Compound, Symmetry, Functional, Density of states within about 0.2 eV of the Fermi energy [states/eV per atom]
intermetallic MoTaW4, Cmmm, LAK, 0.340